First-principles data

Formula, Symmetry, Functional, Remark, Bulk modulus [GPa]
BaHfP2, "C2/m, monoclinic", PET-OMat-S (machine-learned potential), -, 74
YMn3AlGa3O12, "R-3, rhombohedral", PBEsol, not the ground state, 215